DFT results

When silicon(110) surface (Fd-3m) (19.2 Å thick slab, stepped cleavage, 7.69 × 10.88 Å surface cell, Si atom 1.29 Å below the topmost atom on one of the two surfaces) is calculated with r²SCAN (remark: the clean faces are a reconstruction, which may need heat to form), the Bader partial charge Q_B (min. of 2 distinct values) is 0.02 e, the Bader partial charge Q_B (max. of 2 distinct values) is 0.03 e, the smaller of the 2 distinct shortest Si–Si distances is 2.441 Å and the nearest-neighbor Si–Si bond length, maximum of 2 distinct values is 2.443 Å. When titanium carbide(210) surface (Fm-3m) (15.5 Å slab, with a stepped cut in a cell of 4.33 × 9.68 Å, on one of the slab's two faces, for the outermost C atom) is calculated with r²SCAN (remark: may depend on the slab's thickness), the Bader partial charge Q_B (min. of 2 distinct values) is -1.74 e, the Bader partial charge Q_B (max. of 2 distinct values) is -0.88 e, the shortest C-C interatomic distance is 1.373 Å and the shortest carbon-titanium distance is 2.109 Å. We ran r²SCAN on the (001) surface of BaTiO3 (P4mm) (tetragonal perovskite structure, 16.5 Å slab, with a stepped cut in a cell of 7.94 × 7.94 Å, on one of the slab's two faces, for the O atom 0.02 Å below the outermost atom) (remark: in r2SCAN the structure is unstable, or nearly so, even before it's strained; may depend on the slab's thickness) and found that its Bader charge is -1.21 e and its shortest oxygen-titanium distance is 1.771 Å. We ran r²SCAN on cobalt aluminide(111) surface (Pm-3m) (16.3 Å slab cut with a step profile, in-plane cell lengths 3.99 and 6.91 Å, Al lying 0.57 Å inward of the outermost atom) and found that its Bader charge is 1.46 e and its shortest aluminum-cobalt distance is 2.401 Å. We ran r²SCAN on lead(II) sulfide(111) surface (Fm-3m) (Pb atom 1.54 Å beneath the outermost atom on one side of a stepped slab, thickness 17.3 Å, in-plane cell 8.45 Å × 8.45 Å, cell angle 60°) (remark: may depend on the slab's thickness) and found that its Bader charge is 0.97 e and its shortest lead-sulfur distance is 2.705 Å. We ran r²SCAN on palladium monosilicide(001) surface (Pnma) (MnP-type structure, axes b < a < c, 18.4 Å slab, with a stepped cut in a cell of 6.56 × 6.56 Å at 116°, for the Si atom 0.31 Å below the outermost atom) and found that its Bader charge is 0.34 e and its shortest Si-Si interatomic distance is 2.348 Å. We ran r²SCAN on disilicon dinitride oxide(100) surface (Cmc2_1) (sinoite structure, axes c < b < a, 17.8 Å slab, a cut that shares one atomic plane's atoms between the two sides, with O outermost on both sides, reconstructed in a cell of 7.33 × 7.33 Å at 97°, on one of the slab's two faces, for the N atom 1.26 Å below the outermost atom) (remark: may depend on the slab's thickness; the clean faces are a reconstruction, which may need heat to form; the slab may have begun to change phase, so it may depend on the thickness) and found that its Bader charge is -2.29 e and its shortest nitrogen-silicon distance is 1.749 Å.